{"compound": "Rh3Zn2Sb", "space_group": "P-3m1", "system": "-2.4% uniaxial strain along [11-20]", "method": "LDA", "calculated energy band gap [eV]": 0.0}
{"compound": "CrCo3", "space_group": "I4/mmm", "system": "+1% biaxial strain in the (001) plane", "method": "r2SCAN", "magnetic moment per atom [μB/atom]": 1.3}